DFT results

Calculations on a pair made of a substitutional Si impurity at the Ga site and an As vacancy defect in gallium arsenide GaAs (charge +1, spin 1/2, about Cs symmetry, nucleus: As with 1 Si at 2.39 Å and 3 Ga at 2.48 to 2.49 Å, 2.39 Å from the atom with the most spin, mean of 2 alike) with PBEsol on HSE06 geometries (remark: this charge is never the stable one) yield an arsenic-75 quadrupolar coupling constant CQ of 50.9 MHz and a ∫(ρ↑ − ρ↓) dV over the atom's Voronoi cell of 0.050 electrons.

With DD-PBE0 on HSE06 geometries, we obtain for a pair made of a substitutional As impurity at the Si site and a substitutional F impurity at the C site in 4H-SiC (4H polytype, charge +1, spin 1/2, on the hexagonal site of Si and the quasi-cubic site of C, about C1 symmetry, nucleus: As with 3 C at 1.96 to 2.00 Å, part of the defect, 3.16 Å from the atom with the most spin) an arsenic-75 quadrupolar coupling constant CQ of -165 MHz and a ∫(ρ↑ − ρ↓) dV over the atom's Voronoi cell of 0.069 electrons.